Relaxed structures from a DFT study of interstitial Be at the Ga core of the 90° Shockley partial in GaSb (F-43m)

They can include metastable forms and reference structures, such as a clean host or a free molecule. Learned potentials proposed many of the starting structures, and made any amorphous part.

The defect in the dipole's cell (BeGa288Sb288, charge -2), relaxed in r2SCAN:
577
Lattice="21.2393 -21.3152 0.0118 23.7565 21.3152 -0.032 0 0 17.3492" pbc="T T T"
Sb 22.129 -18.21 0.026
Ga 24.604 -17.314 0.017
Sb 24.493 -14.656 0.014
Sb 16.973 -14.641 0.019
Ga 19.482 -13.754 0.021
Ga 26.962 -13.733 0.001
Sb 11.88 -11.098 0.022
Sb 19.444 -11.091 0.015
Sb 26.924 -11.088 0.001
Ga 21.954 -10.209 0.011
Sb 29.428 -7.561 -0.004
Sb 21.986 -7.549 0.01
Ga 24.494 -6.658 0.005
Ga 31.922 -6.7 0.008
Ga 9.295 -6.614 0.018
Ga 16.978 -6.645 0.004
Sb 31.967 -4.053 0.002
Sb 17.101 -3.982 -0.003
Sb 24.618 -3.997 0.004
Sb 9.201 -3.949 0.016
Ga 4.152 -3.104 0.026
Ga 19.654 -3.106 0.006
Ga 27.133 -3.1 -0.007
Sb 20.015 -0.459 0.007
Sb 41.389 -0.466 -0.011
Ga 22.536 0.456 0.003
Sb 8.27 3.106 0.001
Sb 22.866 3.105 0.005
Sb 38.351 3.053 0.01
Sb 15.521 3.233 0.007
Ga 33.091 3.902 0.022
Ga 25.396 4.004 0.003
Ga 40.843 4.011 0.003
Ga 17.997 4.065 0.001
Sb 33.102 6.598 0
Sb 18.066 6.697 -0.001
Sb 25.507 6.664 0.002
Ga 28.033 7.537 0.004
Ga 35.633 7.517 -0.009
Ga 20.552 7.575 -0.003
Sb 13.123 10.189 -0.018
Sb 20.571 10.221 -0.001
Sb 28.065 10.204 0
Ga 15.611 11.045 0.008
Ga 23.062 11.111 -0.005
Ga 30.582 11.093 0.004
Sb 15.587 13.675 0.031
Sb 23.022 13.764 -0.005
Sb 30.551 13.764 -0.006
Ga 18.052 14.587 -0.018
Ga 25.515 14.656 -0.006
Sb 25.413 17.312 -0.007
Ga 20.405 18.184 -0.011
Ga 34.473 -3.271 0.121
Sb 3.816 -0.446 0.101
Ga 1.276 0.45 0.058
Ga 8.586 0.424 0.085
Ga 14.936 0.677 0.345
Sb 35.007 -0.69 0.56
Ga 12.651 0.663 1.351
Sb 13.226 -3.863 2.015
Sb 37.582 -0.652 1.959
Sb 11.877 3.157 2.027
Sb 30.625 -11.1 2.148
Ga 13.17 -6.55 2.102
Ga 15.854 -3.046 2.146
Sb 31.094 -0.485 2.126
Ga 26.332 0.449 2.128
Ga 7.03 4.052 2.136
Ga 14.288 4.148 2.138
Ga 9.416 7.588 2.104
Sb 18.39 -18.198 2.192
Ga 20.879 -17.3 2.194
Sb 20.754 -14.645 2.185
Sb 28.189 -14.625 2.164
Ga 15.654 -13.798 2.186
Ga 23.247 -13.76 2.18
Sb 15.649 -11.106 2.177
Sb 23.203 -11.103 2.176
Ga 33.122 -10.28 2.16
Ga 10.622 -10.161 2.193
Ga 18.173 -10.211 2.184
Ga 25.694 -10.209 2.174
Sb 33.107 -7.657 2.164
Sb 25.72 -7.555 2.172
Sb 10.63 -7.462 2.18
Sb 18.212 -7.537 2.187
Ga 35.592 -6.835 2.236
Ga 20.741 -6.66 2.18
Ga 28.213 -6.665 2.163
Sb 5.454 -3.974 2.205
Sb 20.872 -3.996 2.184
Sb 28.315 -4.01 2.165
Ga 38.006 -3.261 2.158
Ga 23.404 -3.095 2.173
Ga 30.817 -3.143 2.181
Ga 7.959 -3.023 2.237
Sb 16.412 -0.431 2.234
Sb 23.763 -0.447 2.161
Ga 18.902 0.451 2.201
Ga 42.525 0.464 2.167
Sb 34.287 3.012 2.242
Sb 4.595 3.097 2.183
Sb 19.153 3.107 2.171
Sb 26.658 3.101 2.157
Ga 29.236 3.944 2.17
Ga 36.933 3.85 2.163
Ga 21.652 4.007 2.173
Sb 29.307 6.627 2.162
Sb 36.885 6.564 2.158
Sb 21.764 6.664 2.169
Sb 14.354 6.756 2.168
Ga 31.849 7.501 2.187
Ga 16.848 7.566 2.172
Ga 24.267 7.561 2.169
Sb 16.854 10.196 2.178
Sb 24.303 10.22 2.169
Sb 31.869 10.198 2.17
Ga 19.329 11.098 2.17
Ga 26.811 11.111 2.167
Sb 19.284 13.742 2.17
Sb 26.784 13.774 2.168
Ga 21.76 14.639 2.165
Ga 29.293 14.676 2.171
Sb 21.649 17.29 2.16
Ga 24.119 18.194 2.158
Sb 23.793 20.855 2.17
Sb 35.578 -4.218 2.294
Ga 5.081 0.452 2.271
Sb 7.668 -0.361 2.432
Ga 33.57 0.434 2.437
Sb 12.665 -0.377 3.89
Ga 12.076 -2.973 4.236
Ga 10.675 4.101 4.23
Sb 16.966 -14.659 4.349
Ga 19.476 -13.767 4.35
Ga 26.959 -13.771 4.348
Sb 19.444 -11.104 4.347
Sb 26.908 -11.123 4.343
Ga 14.391 -10.16 4.336
Ga 21.953 -10.218 4.343
Ga 29.389 -10.246 4.325
Sb 21.989 -7.558 4.341
Sb 29.384 -7.611 4.333
Sb 14.408 -7.464 4.31
Ga 31.88 -6.813 4.33
Ga 24.493 -6.659 4.338
Sb 31.902 -4.197 4.334
Sb 24.62 -4.003 4.336
Ga 19.625 -3.09 4.347
Ga 27.127 -3.099 4.335
Sb 27.457 -0.454 4.342
Sb 41.226 -0.465 4.265
Ga 38.647 0.432 4.268
Ga 22.551 0.453 4.35
Sb 15.441 3.103 4.281
Sb 22.883 3.105 4.331
Sb 38.31 3.085 4.326
Sb 8.207 3.222 4.341
Ga 17.929 3.989 4.334
Ga 25.414 4.001 4.328
Ga 40.832 3.992 4.317
Sb 18.038 6.643 4.34
Sb 10.656 6.729 4.257
Sb 25.524 6.667 4.328
Ga 20.526 7.543 4.338
Ga 35.631 7.506 4.337
Ga 13.128 7.596 4.334
Ga 28.052 7.551 4.327
Sb 13.118 10.215 4.335
Sb 20.554 10.197 4.339
Sb 28.092 10.227 4.328
Ga 23.044 11.096 4.337
Ga 30.616 11.135 4.335
Sb 23.002 13.751 4.338
Sb 30.62 13.826 4.331
Ga 18.042 14.611 4.347
Ga 25.494 14.64 4.333
Sb 25.378 17.296 4.331
Ga 20.396 18.198 4.324
Sb 22.125 -18.208 4.367
Ga 24.601 -17.31 4.364
Sb 24.48 -14.66 4.353
Sb 11.881 -11.106 4.356
Ga 16.956 -6.615 4.354
Ga 9.386 -6.501 4.362
Sb 39.196 -4.059 4.37
Sb 17.05 -3.943 4.36
Sb 9.41 -3.789 4.366
Ga 34.342 -3.28 4.438
Ga 4.108 -3.121 4.36
Sb 3.745 -0.462 4.369
Sb 20.009 -0.444 4.405
Ga 1.227 0.449 4.363
Ga 15.154 0.433 4.378
Ga 30.004 0.379 4.382
Sb 30.457 3.036 4.367
Ga 33.063 3.897 4.428
Sb 33.096 6.592 4.384
Ga 15.617 11.035 4.355
Sb 15.594 13.657 4.384
Ga 8.778 0.655 4.714
Sb 33.935 -0.688 4.79
Ga 11.06 0.651 5.712
Sb 11.824 3.136 6.383
Ga 9.426 7.564 6.447
Sb 18.347 -18.208 6.53
Ga 20.844 -17.315 6.529
Sb 20.733 -14.656 6.525
Sb 28.188 -14.628 6.533
Ga 23.229 -13.77 6.521
Ga 15.702 -13.748 6.519
Sb 15.673 -11.076 6.5
Sb 23.187 -11.112 6.517
Sb 30.628 -11.116 6.488
Ga 33.114 -10.256 6.511
Ga 10.624 -10.171 6.527
Ga 18.193 -10.2 6.514
Ga 25.679 -10.22 6.509
Sb 25.7 -7.567 6.51
Sb 33.097 -7.637 6.519
Sb 10.631 -7.472 6.528
Sb 18.227 -7.537 6.507
Ga 20.751 -6.66 6.509
Ga 28.193 -6.687 6.502
Ga 13.165 -6.549 6.501
Sb 5.425 -4.009 6.516
Sb 20.878 -4.002 6.503
Sb 28.278 -4.04 6.508
Sb 13.213 -3.854 6.496
Ga 30.782 -3.242 6.51
Ga 37.937 -3.162 6.529
Ga 7.917 -3.051 6.513
Ga 23.406 -3.104 6.503
Sb 31.336 -0.655 6.454
Sb 23.744 -0.455 6.511
Sb 37.697 -0.499 6.53
Ga 42.423 0.443 6.48
Ga 26.25 0.466 6.497
Sb 4.592 3.108 6.525
Sb 19.144 3.094 6.5
Sb 26.631 3.11 6.506
Ga 14.308 4.008 6.465
Ga 21.654 3.99 6.495
Ga 29.194 3.986 6.508
Ga 37.035 3.985 6.531
Ga 7.043 4.051 6.543
Sb 14.334 6.656 6.485
Sb 21.764 6.652 6.501
Sb 29.289 6.654 6.506
Sb 36.952 6.654 6.505
Ga 16.819 7.535 6.508
Ga 24.27 7.545 6.498
Ga 31.829 7.528 6.533
Sb 16.838 10.175 6.527
Sb 24.302 10.205 6.5
Sb 31.863 10.214 6.513
Ga 19.316 11.084 6.509
Ga 26.809 11.091 6.498
Sb 19.274 13.733 6.517
Sb 26.773 13.753 6.496
Ga 21.746 14.649 6.503
Ga 29.279 14.647 6.494
Sb 21.636 17.304 6.504
Ga 24.108 18.203 6.498
Sb 23.744 20.861 6.484
Ga 35.583 -6.795 6.552
Sb 35.541 -4.174 6.588
Ga 15.816 -3.025 6.553
Sb 7.335 -0.437 6.648
Ga 4.853 0.446 6.568
Ga 18.718 0.45 6.564
Sb 34.525 3.049 6.564
Sb 16.133 -0.369 6.687
Ga 35.262 0.473 6.713
Sb 11.055 -0.399 8.243
Sb 14.441 -7.52 8.644
Ga 11.708 -2.997 8.575
Sb 33.917 -0.675 8.632
Sb 27.459 -0.451 8.642
Ga 30.029 0.393 8.562
Ga 10.674 4.075 8.564
Sb 10.648 6.704 8.618
Ga 13.131 7.559 8.647
Sb 22.109 -18.214 8.698
Ga 24.583 -17.317 8.699
Sb 24.475 -14.664 8.689
Sb 16.967 -14.647 8.695
Ga 19.474 -13.758 8.697
Ga 26.944 -13.748 8.69
Sb 11.879 -11.108 8.699
Sb 19.439 -11.094 8.69
Sb 26.901 -11.109 8.682
Ga 14.401 -10.201 8.673
Ga 21.948 -10.212 8.687
Ga 29.386 -10.245 8.655
Sb 21.978 -7.552 8.686
Sb 29.38 -7.613 8.669
Ga 31.868 -6.797 8.694
Ga 24.484 -6.66 8.681
Ga 9.3 -6.617 8.698
Ga 16.979 -6.65 8.68
Sb 31.911 -4.185 8.692
Sb 17.104 -3.987 8.676
Sb 24.602 -4.002 8.68
Sb 39.165 -4.041 8.704
Sb 9.205 -3.949 8.703
Ga 34.355 -3.257 8.75
Ga 4.133 -3.114 8.695
Ga 19.657 -3.109 8.678
Ga 27.107 -3.094 8.672
Sb 20.014 -0.462 8.678
Sb 41.295 -0.464 8.691
Ga 1.198 0.442 8.703
Ga 22.529 0.454 8.664
Sb 30.46 3.044 8.652
Sb 38.334 3.048 8.69
Sb 8.261 3.09 8.697
Sb 22.862 3.103 8.674
Sb 15.548 3.235 8.665
Ga 33.078 3.849 8.708
Ga 25.393 4.002 8.673
Ga 40.824 4.002 8.68
Ga 18.022 4.068 8.666
Sb 33.102 6.561 8.681
Sb 18.075 6.699 8.676
Sb 25.507 6.662 8.674
Ga 28.033 7.539 8.677
Ga 35.626 7.505 8.676
Ga 20.559 7.575 8.67
Sb 13.121 10.185 8.654
Sb 20.573 10.221 8.674
Sb 28.065 10.205 8.674
Ga 15.602 11.065 8.692
Ga 23.061 11.111 8.668
Ga 30.585 11.09 8.685
Sb 15.565 13.701 8.723
Sb 23.014 13.764 8.667
Sb 30.553 13.763 8.674
Ga 18.025 14.629 8.679
Ga 25.506 14.65 8.665
Sb 25.397 17.305 8.662
Ga 20.376 18.196 8.674
Sb 3.722 -0.463 8.75
Ga 8.55 0.403 8.843
Ga 38.753 0.381 8.801
Ga 15.061 0.657 8.936
Ga 12.8 0.66 9.942
Sb 13.226 -3.864 10.69
Sb 11.923 3.191 10.706
Sb 28.187 -14.645 10.843
Sb 30.626 -11.103 10.82
Ga 33.13 -10.289 10.839
Sb 33.117 -7.67 10.84
Sb 25.705 -7.561 10.849
Ga 28.197 -6.678 10.837
Ga 13.17 -6.555 10.774
Sb 28.292 -4.026 10.835
Ga 30.785 -3.155 10.834
Ga 23.388 -3.097 10.849
Ga 15.855 -3.049 10.825
Sb 31.079 -0.502 10.808
Sb 37.316 -0.485 10.844
Ga 26.232 0.459 10.808
Ga 42.521 0.455 10.834
Sb 19.154 3.105 10.846
Sb 26.638 3.102 10.837
Ga 7.036 4.029 10.849
Ga 21.653 4.002 10.847
Ga 29.219 3.957 10.836
Ga 14.36 4.161 10.811
Sb 29.3 6.634 10.841
Sb 36.889 6.559 10.841
Sb 21.766 6.659 10.842
Sb 14.361 6.77 10.842
Ga 9.408 7.586 10.778
Ga 16.856 7.578 10.846
Ga 24.267 7.559 10.841
Sb 24.302 10.217 10.84
Sb 31.871 10.184 10.848
Ga 19.33 11.106 10.842
Ga 26.808 11.109 10.84
Sb 19.282 13.75 10.841
Sb 26.777 13.771 10.838
Ga 21.758 14.645 10.837
Ga 29.283 14.675 10.843
Sb 21.645 17.293 10.831
Ga 24.113 18.194 10.83
Sb 23.783 20.853 10.843
Sb 18.379 -18.204 10.868
Ga 20.863 -17.303 10.869
Sb 20.748 -14.648 10.861
Ga 15.654 -13.799 10.865
Ga 23.239 -13.764 10.858
Sb 15.649 -11.109 10.853
Sb 23.195 -11.107 10.852
Ga 10.622 -10.169 10.869
Ga 18.172 -10.211 10.861
Ga 25.684 -10.212 10.852
Sb 10.632 -7.469 10.857
Sb 18.208 -7.537 10.867
Ga 20.736 -6.661 10.857
Ga 35.562 -6.713 10.898
Sb 35.56 -4.076 10.938
Sb 5.438 -3.978 10.876
Sb 20.861 -3.998 10.864
Ga 7.936 -3.019 10.911
Ga 37.984 -3.04 10.866
Sb 16.419 -0.433 10.919
Sb 23.694 -0.445 10.853
Ga 4.963 0.439 10.915
Ga 18.912 0.449 10.881
Sb 34.328 2.956 10.911
Sb 4.584 3.096 10.853
Ga 36.955 3.846 10.858
Ga 31.852 7.481 10.863
Sb 16.854 10.209 10.853
Ga 33.679 0.338 11.06
Sb 7.524 -0.372 11.178
Ga 10.278 0.896 11.558
Sb 12.686 -0.38 12.565
Ga 38.8 0.4 12.819
Ga 12.056 -2.985 12.905
Ga 29.865 0.412 12.934
Ga 10.659 4.129 12.941
Sb 10.654 6.751 12.936
Sb 22.12 -18.206 13.039
Ga 24.597 -17.315 13.038
Sb 16.976 -14.651 13.026
Sb 24.479 -14.664 13.026
Ga 19.482 -13.761 13.027
Ga 26.957 -13.774 13.02
Sb 11.878 -11.114 13.032
Sb 19.446 -11.101 13.023
Sb 26.905 -11.128 13.015
Ga 29.386 -10.253 12.995
Ga 14.389 -10.164 13.01
Ga 21.953 -10.217 13.021
Sb 21.985 -7.559 13.02
Sb 29.379 -7.623 13.002
Sb 14.405 -7.468 12.984
Ga 31.878 -6.842 12.999
Ga 24.486 -6.661 13.016
Ga 16.952 -6.612 13.033
Ga 9.385 -6.499 13.032
Sb 31.878 -4.231 12.982
Sb 24.604 -4.006 13.013
Sb 39.199 -4.038 13.004
Sb 17.043 -3.938 13.045
Sb 9.395 -3.787 13.036
Ga 4.104 -3.113 13.036
Ga 19.617 -3.087 13.03
Ga 27.11 -3.114 13.002
Sb 27.369 -0.461 12.999
Sb 41.335 -0.458 12.995
Ga 1.224 0.453 13.037
Sb 30.443 3.035 13.025
Sb 8.227 3.113 13.007
Sb 15.453 3.132 12.979
Sb 22.871 3.106 13.015
Sb 38.347 3.055 13.009
Ga 17.946 3.997 13.016
Ga 25.401 4.008 13.004
Ga 40.836 4.003 12.996
Sb 18.042 6.649 13.013
Sb 25.519 6.672 13.006
Ga 20.531 7.542 13.01
Ga 35.629 7.497 13.011
Ga 13.134 7.598 13.017
Ga 28.046 7.56 13.001
Sb 13.124 10.219 13.015
Sb 20.559 10.194 13.006
Sb 28.089 10.234 13.004
Ga 15.613 11.072 13.019
Ga 23.047 11.095 13.009
Ga 30.614 11.14 13.005
Sb 15.584 13.703 13.026
Sb 23.006 13.749 13.006
Sb 30.618 13.831 13.001
Ga 18.042 14.633 13.009
Ga 25.496 14.64 13.006
Sb 25.38 17.294 13.002
Ga 20.407 18.201 13.003
Ga 34.296 -3.289 13.136
Sb 3.724 -0.459 13.062
Sb 19.976 -0.439 13.11
Ga 15.183 0.475 13.064
Ga 22.517 0.457 13.054
Ga 33.083 3.841 13.085
Sb 33.1 6.555 13.058
Be 8.591 0.691 13.314
Sb 33.864 -0.695 13.602
Ga 10.823 0.611 14.355
Sb 31.226 -0.656 14.927
Ga 30.767 -3.249 15.135
Sb 37.766 -0.472 15.084
Sb 11.806 3.08 15.052
Ga 9.425 7.583 15.129
Sb 18.365 -18.203 15.206
Ga 20.857 -17.308 15.208
Sb 20.743 -14.651 15.201
Sb 28.197 -14.636 15.193
Ga 23.238 -13.769 15.197
Ga 15.703 -13.749 15.19
Sb 15.672 -11.076 15.175
Sb 23.193 -11.112 15.192
Sb 30.631 -11.098 15.164
Ga 10.621 -10.169 15.198
Ga 18.193 -10.2 15.189
Ga 25.683 -10.219 15.182
Ga 33.12 -10.244 15.192
Sb 25.703 -7.569 15.184
Sb 33.113 -7.62 15.194
Sb 10.627 -7.471 15.2
Sb 18.226 -7.536 15.183
Ga 35.602 -6.785 15.222
Ga 20.75 -6.659 15.186
Ga 28.198 -6.701 15.174
Ga 13.161 -6.549 15.171
Sb 28.272 -4.057 15.173
Sb 5.44 -3.984 15.188
Sb 20.876 -4.002 15.183
Sb 13.204 -3.854 15.167
Ga 23.404 -3.102 15.184
Ga 37.975 -3.14 15.168
Ga 7.926 -2.994 15.182
Ga 15.8 -3.006 15.232
Sb 23.742 -0.453 15.2
Sb 7.44 -0.357 15.191
Ga 4.921 0.438 15.231
Ga 26.248 0.473 15.182
Ga 42.539 0.461 15.158
Sb 4.602 3.101 15.19
Sb 19.135 3.094 15.189
Sb 26.626 3.116 15.179
Ga 7.057 4.037 15.187
Ga 14.277 4 15.162
Ga 21.646 3.992 15.181
Ga 29.186 3.992 15.162
Ga 37.057 3.971 15.187
Sb 14.327 6.65 15.167
Sb 36.953 6.645 15.178
Sb 21.761 6.654 15.179
Sb 29.287 6.66 15.176
Ga 16.812 7.535 15.177
Ga 24.268 7.55 15.176
Ga 31.828 7.529 15.19
Sb 16.837 10.178 15.183
Sb 24.304 10.21 15.176
Sb 31.861 10.215 15.18
Ga 19.32 11.074 15.173
Ga 26.811 11.1 15.174
Sb 19.287 13.719 15.163
Sb 26.78 13.764 15.171
Ga 21.758 14.641 15.176
Ga 29.286 14.668 15.165
Sb 21.658 17.294 15.17
Ga 24.126 18.201 15.177
Sb 23.824 20.865 15.192
Sb 35.577 -4.16 15.253
Ga 18.669 0.453 15.266
Sb 34.538 3.034 15.265
Sb 16.059 -0.344 15.416
Ga 35.307 0.458 15.492
Sb 11.061 -0.422 16.903
Ga 11.701 -3.005 17.25
Ga 30.136 0.435 17.212
Ga 10.691 4.083 17.225
Ga 14.402 -10.193 17.347
Ga 29.412 -10.204 17.333
Sb 14.439 -7.513 17.318
Sb 39.207 -4.09 17.319
Sb 27.55 -0.458 17.273
Ga 38.894 0.414 17.277
Sb 30.484 3.08 17.303
Sb 10.648 6.71 17.289
Ga 13.128 7.564 17.327
